* dissociation of adsorbed SiCl₃I into adsorbed SiCl₃ and I on Ni/Si-terminated NiSi(010) (b < a < c setting): optB88-vdW//rev-vdW-DF2 (remark: the same calculation in rev-vdW-DF2 missed its lab check) activation energy from the adsorbed reactant 0.30 eV, apparent activation barrier, referenced to the gas-phase reactant -0.40 eV
* the reaction SiHCl3* → SiCl3* + H* on Si-terminated CoSi2(111) precovered with 4.0 (Cp) per nm², 1.49 nm² cell: rev-vdW-DF2 (remark: this method missed its lab check on clean surfaces' barriers; the layer has a lower arrangement that the search missed; the barrier may be too low, as DFT didn't follow the whole path) activation energy from the adsorbed reactant 1.52 eV, apparent activation barrier, referenced to the gas-phase reactant 1.08 eV
* CHCHCCH* → CHCCHC* + H* on Ir(100): optB88-vdW//rev-vdW-DF2 (remark: the same calculation in rev-vdW-DF2 missed its lab check) activation energy from the adsorbed reactant 0.90 eV
* reaction Ru(dmbd)(CO)3* → Ru(dmbd)(CO)2* + CO* on Ru(0001) precovered with 7.5 CO per nm², 1.59 nm² cell, dmbd: 2,3-dimethylbutadiene: optB88-vdW//rev-vdW-DF2 (remark: the same calculation in rev-vdW-DF2 missed its lab check on clean surfaces' barriers) activation energy from the adsorbed reactant 0.16 eV, apparent activation barrier, referenced to the gas-phase reactant -2.94 eV, change in transition-state energy from the clean surface, with both energies relative to the gas 0.42 eV
* the reaction SiH3SiHSiH3* → SiH3SiH* + SiH3* on Sc/Si-terminated ScSi(010) (axes c < a < b): RPBE//rev-vdW-DF2 activation energy from the adsorbed reactant 0.47 eV
* elementary step Ni(CH₂CHCH₂)₂(ads) → Ni(CH₂CHCH₂)(CH₂CHCH)(ads) + H(ads) on N(CH₃)₂-precovered (2.9 nm⁻²) δ-Ni₂Si(100) with Ni termination, indexed in the b < a < c setting, simulation cell of 1.05 nm² in the surface plane: r2SCAN+rVV10//rev-vdW-DF2 (remark: the same calculation in rev-vdW-DF2 missed its lab check on clean surfaces' barriers; the layer rearranges into a higher form than its reference, and a lower one may exist; an adsorbed state may be short-lived) activation energy from the adsorbed reactant 0.62 eV
* the reaction CH2CCHNCH2* → CH2CCHNCH* + H* on Al/Cu-terminated θ-CuAl2(101): RPBE//rev-vdW-DF2 activation energy from the adsorbed reactant 1.17 eV, apparent activation barrier, referenced to the gas-phase reactant -0.27 eV
* process Hf(NH)Br(a) → Hf(HBr)N(a) at the Hf/N-terminated HfN(100) surface: optB88-vdW//rev-vdW-DF2 (remark: the same calculation in rev-vdW-DF2 missed its lab check; the path's real top is probably higher; only an estimate, as no saddle converged) activation energy from the adsorbed reactant 3.43 eV
* ring opening of adsorbed cyclo[CCCHCHCH] to CCHCHCHC* on Pt(111): r2SCAN+rVV10//rev-vdW-DF2 (remark: the same calculation in rev-vdW-DF2 missed its lab check) activation energy from the adsorbed reactant 0.45 eV
* O₂* dissociation to 2 O* on CO/Rh(111) at a coverage of 9.9 CO/nm², simulation cell of 1.01 nm² in the surface plane: optB88-vdW//rev-vdW-DF2 (remark: the same calculation in rev-vdW-DF2 missed its lab check on clean surfaces' barriers) activation energy from the adsorbed reactant 0.16 eV, activation energy of the reverse reaction from the separately adsorbed products 2.46 eV, change in transition-state energy from the clean surface, with both energies relative to the gas 0.72 eV
* the reaction Si2Cl6* → 2 SiCl3* on Si-terminated C54-TiSi2(111) precovered with 8.8 CH3 per nm², 1.36 nm² cell: rev-vdW-DF2 (remark: this method missed its lab check on clean surfaces' barriers; the surface itself rearranges; the layer rearranges into a higher form than its reference, and a lower one may exist; may include a further rebuilding of the surface; only an estimate, as no saddle converged) activation energy from the adsorbed reactant 4.34 eV, apparent activation barrier, referenced to the gas-phase reactant 3.92 eV
* reaction MoH2(EtCp)2* → MoH2(EtCp)* + (EtCp)* on Mo(110) precovered with 1.7 (EtCp) per nm², simulation cell of 1.75 nm² in the surface plane: rev-vdW-DF2 (remark: this method missed its lab check on clean surfaces' barriers; an adsorbate's ring lies on the surface, and has nearly left its metal; only an estimate, as no saddle converged) activation energy from the adsorbed reactant 0.74 eV
* surface reaction AlH(CH₃)₂* → Al(CH₃)₂* + H* over Al₃Sc(111) (Al/Sc termination) at a Me-amd coverage of 2.5 per nm², 2.03 nm² cell, Me-amd: N,N'-dimethylacetamidinate: RPBE//rev-vdW-DF2 (remark: the reactant is unbound in this method, so this means little) activation energy from the adsorbed reactant 0.06 eV
* reaction CoO(EtCp)* → Co(EtCp)* + O* on Co(0001): r2SCAN+rVV10//rev-vdW-DF2 (remark: the same calculation in rev-vdW-DF2 missed its lab check; its magnetic state may differ from rev-vdW-DF2's) activation energy from the adsorbed reactant 0.62 eV
* elementary step AlI₃* → AlI₂* + I* on the Al termination of Al₃Ta(110) at 7.2 nm⁻² Br precoverage, simulation cell of 1.4 nm² in the surface plane: RPBE//rev-vdW-DF2 (remark: the surface itself rearranges; the layer rearranges into a lower form than its reference; an adsorbed state may be short-lived; the layer has a lower arrangement that the search missed; counts from the reactant's rearranged layer; may include a further rebuilding of the surface) activation energy from the adsorbed reactant 0.98 eV
* cyclo[CCH(O)CHCHCH]* → cyclo[CCHCHCHCH]* + O* on Cu(111): rev-vdW-DF2 (remark: this method missed its lab check) activation energy from the adsorbed reactant 0.66 eV
* reaction Zr(CH3CH(CH2)CH3)CpCl2* → Zr(CH3C(CH2)CH3)CpCl2* + H* on Al-terminated D023-ZrAl3(110): RPBE//rev-vdW-DF2 (remark: the barrier may be too low, as DFT didn't follow the whole path; the top lies below the separated reactants or products) activation energy from the adsorbed reactant 0.44 eV
* reaction SiHCl3* → SiHCl2* + Cl* on Si-terminated PtSi(011) (axes b < a < c) precovered with 3.8 CH2CHCH2 per nm², simulation cell of 1.58 nm² in the surface plane: rev-vdW-DF2 (remark: this method missed its lab check on clean surfaces' barriers; the barrier may be too high, as the path starts above the reactants' lowest state; the layer rearranges into a higher form than its reference, and a lower one may exist; DFT didn't follow the whole path) activation energy from the adsorbed reactant 1.52 eV, activation energy of the reverse reaction from the separately adsorbed products 2.30 eV, apparent activation barrier, referenced to the gas-phase reactant 1.08 eV
* transfer of one phosphorus atom from adsorbed Mo(NH₃)P(PF₃)₂ to the Mo/N-terminated β-Mo₂N(001) surface to leave adsorbed Mo(NH₃)(PF₃)₂: r2SCAN+rVV10//rev-vdW-DF2 (remark: the same calculation in rev-vdW-DF2 missed its lab check; only an estimate, as no saddle converged) activation energy from the adsorbed reactant 0.15 eV
* reaction Ru(chd)(CO)3* → Ru(CO)3* + chd* on Al-terminated RuAl(100) precovered with 4.3 C2H5 per nm², 1.61 nm² cell, chd: 1,3-cyclohexadiene: optB88-vdW//rev-vdW-DF2 (remark: the same calculation in rev-vdW-DF2 missed its lab check on clean surfaces' barriers) activation energy from the adsorbed reactant 0.78 eV
* the reaction SiH3CH3* → CH3* + SiH3* on Si-terminated MnP-type RhSi(011) (axes b < a < c) precovered with 4.4 CH2CHCH2 per nm², 1.58 nm² cell: RPBE//rev-vdW-DF2 (remark: the barrier may be too high, as the path starts above the reactants' lowest state; the layer rearranges into a higher form than its reference, and a lower one may exist; the reactant is unbound in this method, so this means little) activation energy from the adsorbed reactant 5.91 eV
* Si₃H₈* → SiH₃SiH₂SiH₂* + H* on CsCl-type RuSi(110), Ru/Si termination, 6.2 CO per nm² precoverage, simulation cell of 0.97 nm² in the surface plane: RPBE//rev-vdW-DF2 (remark: it may split as it lands; the reactant is unbound in this method, so this means little) activation energy from the adsorbed reactant 0.65 eV
* ligand dissociation step Mo(cyclo[CCHCHCHCHCH])(C₆H₆)(ad) → cyclo[CCHCHCHCHCH](ad) + Mo(C₆H₆)(ad) on the Si-terminated (110) facet of Mo₅Si₃: r2SCAN+rVV10//rev-vdW-DF2 (remark: the same calculation in rev-vdW-DF2 missed its lab check) activation energy from the adsorbed reactant 0.78 eV
* the reaction Ni(iPr-amd)2* → Ni(CH3CH(CH3)NC(CH3)NC(CH3)CH3)(iPr-amd)* + H* on Al/Ni-terminated NiAl(110) precovered with 21.9 Ni per nm², 1.64 nm² cell, iPr-amd: N,N'-diisopropylacetamidinate: RPBE//rev-vdW-DF2 (remark: may include the slab's own magnetism; the program warned about an electronic state) activation energy from the adsorbed reactant 1.27 eV, apparent activation barrier, referenced to the gas-phase reactant 0.13 eV